{"formula": "MAX-phase Zr2GaC", "xc": "G₀W₀@r2SCAN", "hot-electron lifetime at 2 eV (G0W0) [fs]": 8.6, "G0W0 electron inelastic mean free path at 2 eV [nm]": 5.1, "G0W0 electron inelastic mean free path at 5 eV [nm]": 0.9, "τh at 2 eV (G₀W₀) [fs]": 6.4, "G0W0 hole inelastic mean free path at 2 eV [nm]": 2.0}
{"formula": "NiTe2", "sg": "Pnma", "case": "start: r²SCAN", "xc": "G₀W₀@r2SCAN", "hot-electron lifetime at 2 eV (G0W0) [fs]": 3.8, "G0W0 electron inelastic mean free path at 2 eV [nm]": 1.4, "τh at 2 eV (G₀W₀) [fs]": 5.1, "G0W0 hole inelastic mean free path at 2 eV [nm]": 0.7, "G0W0 electron inelastic mean free path at 5 eV [nm]": 2.3}
{"formula": "Au4Sn", "sg": "R-3m", "xc": "G₀W₀@r2SCAN", "hot-electron lifetime at 2 eV (G0W0) [fs]": 14.3, "G0W0 electron inelastic mean free path at 2 eV [nm]": 19.6, "G0W0 electron inelastic mean free path at 5 eV [nm]": 4.3, "τh at 2 eV (G₀W₀) [fs]": 17.3, "G0W0 hole inelastic mean free path at 2 eV [nm]": 7.9}
{"formula": "WC-type HfS", "xc": "G₀W₀@r2SCAN", "hot-electron lifetime at 2 eV (G0W0) [fs]": 14.0, "G0W0 electron inelastic mean free path at 2 eV [nm]": 8.9, "G0W0 electron inelastic mean free path at 5 eV [nm]": 1.1, "τh at 2 eV (G₀W₀) [fs]": 11.2, "G0W0 hole inelastic mean free path at 2 eV [nm]": 4.8}
{"formula": "TaAlB4", "sg": "P6/mmm", "xc": "G₀W₀@r2SCAN", "hot-electron lifetime at 2 eV (G0W0) [fs]": 15.7, "G0W0 electron inelastic mean free path at 2 eV [nm]": 9.0, "G0W0 electron inelastic mean free path at 5 eV [nm]": 2.2, "τh at 2 eV (G₀W₀) [fs]": 15.3, "G0W0 hole inelastic mean free path at 2 eV [nm]": 10.9}
{"formula": "AgAuZn2", "sg": "P4/mmm", "xc": "G₀W₀@r2SCAN", "hot-electron lifetime at 2 eV (G0W0) [fs]": 19.8, "G0W0 electron inelastic mean free path at 2 eV [nm]": 24.8, "G0W0 electron inelastic mean free path at 5 eV [nm]": 5.6, "τh at 2 eV (G₀W₀) [fs]": 13.1, "G0W0 hole inelastic mean free path at 2 eV [nm]": 14.0}
{"formula": "Ba2YGa", "sg": "Cmcm", "case": "start: r²SCAN", "xc": "G₀W₀@r2SCAN", "hot-electron lifetime at 2 eV (G0W0) [fs]": 2.3, "G0W0 electron inelastic mean free path at 2 eV [nm]": 0.5, "τh at 2 eV (G₀W₀) [fs]": 1.3, "G0W0 hole inelastic mean free path at 2 eV [nm]": 0.5, "G0W0 electron inelastic mean free path at 5 eV [nm]": 0.2}
{"formula": "Al3Ge", "sg": "Pmma", "case": "start: r²SCAN", "xc": "G₀W₀@r2SCAN", "hot-electron lifetime at 2 eV (G0W0) [fs]": 13.3, "G0W0 electron inelastic mean free path at 2 eV [nm]": 9.8, "τh at 2 eV (G₀W₀) [fs]": 10.9, "G0W0 hole inelastic mean free path at 2 eV [nm]": 8.5, "G0W0 electron inelastic mean free path at 5 eV [nm]": 2.2}
{"formula": "Cu3ZnGa3", "sg": "R3m", "case": "start: r²SCAN", "xc": "G₀W₀@r2SCAN", "hot-electron lifetime at 2 eV (G0W0) [fs]": 15.4, "G0W0 electron inelastic mean free path at 2 eV [nm]": 15.7, "τh at 2 eV (G₀W₀) [fs]": 14.3, "G0W0 hole inelastic mean free path at 2 eV [nm]": 10.5, "G0W0 electron inelastic mean free path at 5 eV [nm]": 4.0}
{"formula": "ordered AuIn0.5Ga1.5", "sg": "P-4m2", "xc": "G₀W₀@r2SCAN", "hot-electron lifetime at 2 eV (G0W0) [fs]": 14.4, "G0W0 electron inelastic mean free path at 2 eV [nm]": 13.4, "G0W0 electron inelastic mean free path at 5 eV [nm]": 3.4, "τh at 2 eV (G₀W₀) [fs]": 9.4, "G0W0 hole inelastic mean free path at 2 eV [nm]": 10.0}
{"formula": "ε-Cu3Sn", "sg": "Pmmn", "case": "start: r²SCAN", "xc": "G₀W₀@r2SCAN", "hot-electron lifetime at 2 eV (G0W0) [fs]": 19.8, "G0W0 electron inelastic mean free path at 2 eV [nm]": 17.4, "τh at 2 eV (G₀W₀) [fs]": 21.2, "G0W0 hole inelastic mean free path at 2 eV [nm]": 8.1, "G0W0 electron inelastic mean free path at 5 eV [nm]": 4.2}
{"formula": "HgSb2", "sg": "P-3m1", "xc": "G₀W₀@r2SCAN", "hot-electron lifetime at 2 eV (G0W0) [fs]": 7.9, "G0W0 electron inelastic mean free path at 2 eV [nm]": 10.1, "G0W0 electron inelastic mean free path at 5 eV [nm]": 2.6, "τh at 2 eV (G₀W₀) [fs]": 11.2, "G0W0 hole inelastic mean free path at 2 eV [nm]": 9.9}